PBEsol+DMFT gives neutral antisite silicon on the chromium sublattice (SiCr) in C1 Cr2 La1 Si2 (space group #123) (24-atom simulation cell) a maximum PM-phase persistent d-shell moment of 0.946 μB and a max. d-shell μ_inst of 2.088 μB. PBEsol+DMFT predicts that Cd substituting for Mo in beta-MoB2 (space group R-3m) (1 in 8) has a maximum PM-phase persistent d-shell moment of 0.126 μB and a max. d-shell μ_inst of 1.727 μB. PBEsol+DMFT gives a free-standing 2D crystal of Ni5 Se2 Si1 (space group #139) (thickness of 2 layers) a maximum PM-phase persistent d-shell moment of 0.087 μB, a max. d-shell μ_inst of 1.025 μB and a QP mass enhancement of 1.333. PBEsol+DMFT gives Al1 Cr4 V1 (space group #123) a maximum PM-phase persistent d-shell moment of 0.520 μB, a max. d-shell μ_inst of 2.064 μB and a QP mass enhancement of 1.388. PBEsol+DMFT predicts that a (100) slab of F6 Fe1 Mg1 Sn1 (space group #5) (film thickness 7.9 Å) has a maximum PM-phase persistent d-shell moment of 3.919 μB and a max. d-shell μ_inst of 3.929 μB. PBEsol+DMFT gives manganese substituting for titanium (MnTi) in cubic SrTiO3 (space group #221) (1 out of 8) a maximum PM-phase persistent d-shell moment of 2.942 μB and a max. d-shell μ_inst of 3.150 μB. PBEsol+DMFT predicts that a neutral Mg-on-P antisite (6-fold site) in MgMn6P4 (space group P-6m2) (33-atom cell) has a maximum PM-phase persistent d-shell moment of 2.366 μB and a max. d-shell μ_inst of 2.852 μB. PBEsol+DMFT predicts that MoSiGe (space group Cmmm) has a maximum PM-phase persistent d-shell moment of 0.055 μB, a max. d-shell μ_inst of 1.690 μB and a QP mass enhancement of 1.061. PBEsol+DMFT gives Co7 Mn1 (space group #225) a maximum PM-phase persistent d-shell moment of 2.239 μB and a max. d-shell μ_inst of 2.837 μB. PBEsol+DMFT gives Nb substituting for Zn (site 4 of 5) in 15R-ZnS (space group R3m) (20% Nb) a maximum PM-phase persistent d-shell moment of 0.868 μB and a max. d-shell μ_inst of 1.964 μB. PBEsol+DMFT gives pyrite PdN2 (space group #205) a maximum PM-phase persistent d-shell moment of 0.015 μB and a max. d-shell μ_inst of 1.030 μB. PBEsol+DMFT predicts that Ca1 Cr2 Se4 (space group #10) has a maximum PM-phase persistent d-shell moment of 3.300 μB and a max. d-shell μ_inst of 3.500 μB. PBEsol+DMFT predicts that LaRhAl5 (space group P4/mmm) has a maximum PM-phase persistent d-shell moment of 0.010 μB and a max. d-shell μ_inst of 1.106 μB. PBEsol+DMFT gives a (010) slab of In1 Pt5 (film thickness ~8 Å, {110}-oriented with respect to the parent cubic axes, Pd in place of the outermost Pt) a maximum PM-phase persistent d-shell moment of 0.052 μB, a max. d-shell μ_inst of 0.646 μB and a QP mass enhancement of 1.021. PBEsol+DMFT predicts that the (11-20) surface of BaNiO3 (space group P63mc) (5.6 Å film) has a maximum PM-phase persistent d-shell moment of 0.000 μB and a max. d-shell μ_inst of 1.186 μB. PBEsol+DMFT predicts that palladium substituting for mercury (PdHg) in wurtz-stannite Cu2HgSiS4 (1 out of 4) has a maximum PM-phase persistent d-shell moment of 0.082 μB and a max. d-shell μ_inst of 0.521 μB. PBEsol+DMFT gives P1 V3 (space group #223) a maximum PM-phase persistent d-shell moment of 0.137 μB, a max. d-shell μ_inst of 1.835 μB and a QP mass enhancement of 1.237. PBEsol+DMFT predicts that Ga4 Mn1 (space group #166) has a maximum PM-phase persistent d-shell moment of 0.657 μB and a max. d-shell μ_inst of 1.988 μB. PBEsol+DMFT predicts that germanium substituting for arsenic (GeAs) in As1 Ni1 Pt5 (space group #47) (1 out of 4) has a maximum PM-phase persistent d-shell moment of 0.550 μB and a max. d-shell μ_inst of 1.065 μB. PBEsol+DMFT gives the (100) surface of SrFe2NAs (space group Cmcm) (3.9 Å film) a maximum PM-phase persistent d-shell moment of 1.048 μB, a max. d-shell μ_inst of 2.039 μB and a QP mass enhancement of 2.374. PBEsol+DMFT gives a (001) slab of Bi1 O6 Pb2 Ru1 (space group #14) (film thickness 4.2 Å) (remark: not the ground state) a maximum PM-phase persistent d-shell moment of 0.438 μB and a max. d-shell μ_inst of 1.518 μB. PBEsol+DMFT predicts that a (001) slab of Cr1 N3 Zr2 (space group #71) (film thickness 9.3 Å) has a maximum PM-phase persistent d-shell moment of 2.799 μB and a max. d-shell μ_inst of 3.104 μB. PBEsol+DMFT predicts that Hf1 Nb2 Ta2 Zr1 (space group #8) has a maximum PM-phase persistent d-shell moment of 0.158 μB, a max. d-shell μ_inst of 1.747 μB and a QP mass enhancement of 1.050. PBEsol+DMFT predicts that Cs substituting for Rb in Rb2CoS2 (space group Ibam) (1 in 12) (remark: not the ground state) has a maximum PM-phase persistent d-shell moment of 2.829 μB and a max. d-shell μ_inst of 2.865 μB. PBEsol+DMFT predicts that the (100) surface of TiAl6 (space group C2/m) (4.7 Å film) has a maximum PM-phase persistent d-shell moment of 0.313 μB, a max. d-shell μ_inst of 1.674 μB and a QP mass enhancement of 1.137. PBEsol+DMFT predicts that a neutral nickel vacancy (VNi) in In5 Mg1 Ni1 (space group #123) (28-atom simulation cell) has a maximum PM-phase persistent d-shell moment of 0.066 μB and a max. d-shell μ_inst of 0.953 μB. PBEsol+DMFT gives a (100) slab of Ba2 Cu1 N2 (space group #139) (film thickness 8.0 Å) a maximum PM-phase persistent d-shell moment of 0.009 μB, a max. d-shell μ_inst of 0.394 μB and a QP mass enhancement of 1.000. PBEsol+DMFT predicts that the (100) surface of CoPdP (space group P4/nmm) (5.3 Å film) has a maximum PM-phase persistent d-shell moment of 0.238 μB, a max. d-shell μ_inst of 1.420 μB and a QP mass enhancement of 1.337. PBEsol+DMFT gives Ba1 Co1 Nd2 O5 (space group #71) a maximum PM-phase persistent d-shell moment of 2.802 μB and a max. d-shell μ_inst of 2.848 μB. PBEsol+DMFT gives a neutral chromium vacancy (VCr) in As1 Cr1 Se1 (space group #198) (24-atom simulation cell) a maximum PM-phase persistent d-shell moment of 3.398 μB and a max. d-shell μ_inst of 3.602 μB. PBEsol+DMFT gives manganese substituting for ruthenium (MnRu) in P1 Ru2 Si1 Sr1 (space group #107) (1 out of 10) a maximum PM-phase persistent d-shell moment of 1.402 μB and a max. d-shell μ_inst of 2.300 μB. PBEsol+DMFT predicts that V4CP2N (space group P-3m1) has a maximum PM-phase persistent d-shell moment of 0.235 μB and a max. d-shell μ_inst of 1.821 μB.